Calculated properties

Compound, Space group, Case, Functional, Remark, γ_surf [J m⁻²]
Cd6Se5Te, P31m, "(10-10)-oriented surface, film 13.1 angstroms in thickness", DFT (r2SCAN), -, 0.3
Ti5V7, P-3m1, "(10-10) surface, 12.9 Å film", hybrid DFT (HSE06), doubtful: it includes the strain energy of another functional's geometry, 1.8
Cu8P, I4/mmm, "(100) surface, 11.3 Å film", PET-MAD-S 1.6 (machine-learned potential), -, 1.6
CaNiSi2, P63/mmc, "(11-20)-oriented surface, film 5.8 angstroms in thickness", hybrid DFT (HSE06), doubtful: it includes the strain energy of another functional's geometry, 1.2
La2NBi, P4/nmm, "(100)-oriented surface, film 4.8 angstroms in thickness", DFT (r2SCAN), -, 0.7
CuBiS2, Fdd2, "(100) surface, 9.5 Å film", vdW-DF3-opt1, doubtful: it includes the strain energy of another functional's geometry, 0.4
ordered CdS0.8Se0.2, I-4, "(100)-oriented surface, film 4.6 angstroms in thickness", hybrid DFT (HSE06), -, 0.6
Na4InBr5, I4/m, "(100) surface, 4.8 Å film", DFT (PBEsol), -, 0.2